DFT results

[DFT (r2SCAN)] orthorhombic Hf3Mn2Ru (space group Cmmm, no. 65): net magnetization = 0.35 μB per atom
[DFT (r2SCAN)] trigonal CF2GdY (space group P3m1, no. 156): effective mass of conduction electrons within the a–b plane = 0.57 m_e, effective mass of electrons along the crystallographic c axis = 0.97 m_e
[r²SCAN+U] monoclinic Co3F12RuTl2 (space group C2/m, no. 12): Co-site μ_spin magnitude (incl. SOC) = 2.61 μB, Ru-site μ_spin magnitude (incl. SOC) = 1.16 μB, total ms (with SOC) = 1.00 μB per formula unit
[r²SCAN shifted to the HSE06 gap] rhombohedral Cu4GeP10 (space group R3m, no. 160): refractive index for 589 nm light polarised normal to the c axis = 4.28, RI at 589 nm (along c) = 4.51
[hybrid DFT (HSE06)] hexagonal Br3Tb (space group P63/mmc, no. 194) (remark: 4f levels left out): theoretical direct band gap = 3.64 eV
[DFT (r2SCAN)] trigonal CuF9Na2Rb3 (space group P-3m1, no. 164): local magnetic moment on Cu = 1.13 μB
[r²SCAN shifted to the HSE06 gap + spin-orbit coupling] rhombohedral BaBi2Na2Rb2 (space group R-3m, no. 166): theoretical absorption onset relative to the band gap = 0.35 eV, absorption threshold for vertical transitions at α = 10 μm⁻¹ = 1.32 eV, coefficient of direct absorption for 589 nm light = 30 per μm, ideal solar cell efficiency η (thickness L = 0.5 μm, direct absorption) = 0.9 %
[r²SCAN+rVV10] NaCuCrTe3 (space group P21/m): cell volume per atom = 25.1 Å³/atom
[DFT (r2SCAN)] rhombohedral CGaTi6 (space group R-3, no. 148): bulk modulus = 128 GPa
[r²SCAN+rVV10] monoclinic Dy2Rb3Te6Tm (space group C2/m, no. 12): cell volume per atom = 36.3 Å³/atom
[DFT (r2SCAN)] CoSe5 (space group P2/m): occupation n_3d per Co atom = 7.8, occupied Co 3d band center relative to the Fermi level = -1.83 eV, occupation n_4p per Se atom = 4.1, occupied Se 4p band center relative to the Fermi level = -3.34 eV
[DFT (r2SCAN)] tetragonal As2MnNi7Te2 (space group I4/mmm, no. 139): occupation n_3d per Mn atom = 5.6, occupied Mn 3d band center relative to the Fermi level = -2.72 eV, occupation n_3d per Ni atom = 8.9, occupied Ni 3d band center relative to the Fermi level = -2.06 eV, occupation n_4s per As atom = 1.7, occupied As 4s band center relative to the Fermi level = -11.51 eV
[DFT (r2SCAN)] orthorhombic AgGa2Sc (space group Cmcm, no. 63): electronic density of states at the Fermi level N(EF) = 0.39 per eV per atom
[r²SCAN+rVV10] monoclinic AuS6Ta2 (space group C2/m, no. 12): cell volume per atom = 19.9 Å³/atom
[r²SCAN+rVV10] triclinic Tm2(C2O4)3·6H2O (space group P-1, no. 2): average Bader volume of Tm = 11.8 Å³, average Bader volume of H = 2.0 Å³, average Bader volume of C = 4.4 Å³, average Bader volume of O = 15.6 Å³
[DFT (r2SCAN)] tetragonal Hf2Ni9Zr (space group P4/mmm, no. 123): wavelength of the dip in reflectivity = 480 nm, R at the reflectance dip = 58 %
[DFT (r2SCAN)] hexagonal CaGa6La2 (space group P6/mmm, no. 191): bulk modulus = 66 GPa
[hybrid DFT (HSE06)] tetragonal AsLaSe (space group I4/mmm, no. 139): theoretical VBM–CBM gap = 0.00 eV
[DFT (r2SCAN)] Ba5O(PO4)3 (space group P63/m): average Bader charge of Ba = 1.66 e, average Bader charge of P = 3.85 e, average Bader charge of O = -1.53 e
[DFT (r2SCAN)] tetragonal GePd4Si3Sr2 (space group P-4m2, no. 115): ρλ product along the least favorable axis = 36.5 ×10⁻¹⁶ Ω m²
[hybrid DFT (HSE06)] MgPb2As2 (space group Cmc21): theoretical direct band gap = 0.61 eV, theoretical band gap in the presence of spin-orbit coupling = 0.00 eV
[DFT (r2SCAN)] HfNbMn (space group I4mm): DOS(EF) (with SOC) = 0.85 per eV per atom, E_coh with spin-orbit coupling = 5.17 eV/atom
[r²SCAN shifted to the HSE06 gap] monoclinic CeCsN4Re (space group P21/m, no. 11): RI (λ = 589 nm, ⊥ ab plane) = 2.32, refractive index nb at 589 nm = 2.74, refractive index na at 589 nm = 3.09
[DFT (r2SCAN)] LaNiGe3 (space group I4mm): ρλ product along the least favorable axis = 47.5 ×10⁻¹⁶ Ω m²
[DFT (r2SCAN)] trigonal In2NbTi3 (space group P-3m1, no. 164): interband imaginary permittivity ε″ at 0.5 eV = 46, interband imaginary permittivity ε″ at 0.75 eV = 43, interband imaginary permittivity ε″ at 1 eV = 30, interband imaginary permittivity ε″ at 1.25 eV = 31, interband imaginary permittivity ε″ at 1.5 eV = 31, interband imaginary permittivity ε″ at 2 eV = 26
[DFT (r2SCAN)] rhombohedral Ba2O6PoSr (space group R-3, no. 148): mh* (ab plane) = 3.7 m_e, hole mass parallel to the c-axis = 3.2 m_e
[DFT (r2SCAN)] hexagonal AgCeGe (space group P63mc, no. 186): occupation n_5d per Ce atom = 2.1, DOS-weighted average of E − E_VBM over occupied Ce 5d states = -2.55 eV, occupation n_4f per Ce atom = 1.2, DOS-weighted average of E − E_VBM over occupied Ce 4f states = -0.51 eV, occupation n_4d per Ag atom = 9.7, DOS-weighted average of E − E_VBM over occupied Ag 4d states = -5.40 eV
[DFT (r2SCAN)] monoclinic B3C2La2 (space group P2/m, no. 10): principal EFG component Vzz at the La site = 15.5 ×10²¹ V/m², EFG asymmetry (La) = 0.07, magnitude of the La quadrupole coupling constant = 77.1 MHz, highest pure quadrupole resonance frequency of lanthanum = 16.5 MHz, principal EFG component Vzz at the C site = -1.71 ×10²¹ V/m², EFG asymmetry (C) = 0.18
[r²SCAN + spin-orbit coupling] rhombohedral La2MgO6Zr (space group R-3, no. 148): spin splitting of the valence band = 0.00 meV, valence-band spin-splitting coefficient α = 0.00 eV Å, CB spin splitting = 0.00 meV, conduction-band spin-splitting coefficient α = 0.00 eV Å
[r²SCAN+rVV10] trigonal Cl6DyRbSn (space group P312, no. 149) (remark: 4f levels left out): hull distance = 56 meV/atom, density ρ = 3.22 g/cc, ΔHf (incl. SOC) = -2.106 eV/atom
[r²SCAN+rVV10] monoclinic Ba4PdPt (space group C2/c, no. 15): ρλ product along the least favorable axis = 59.3 ×10⁻¹⁶ Ω m², current spin polarization = -4 %
[DFT (r2SCAN)] cubic CoH6K2Rb (space group Fm-3m, no. 225): n-type DOS effective mass = 1.5 m_e, NC (300 K) = 4.5e+19 cm^-3, energy separation between the two lowest conduction bands = 0.68 eV, E(VB) − E(VB−1) = 0.00 eV